* γ-magnesium hydride (No. 60), -0.8% uniaxial strain parallel to [010]: PBE0 calculated band gap 5.43 eV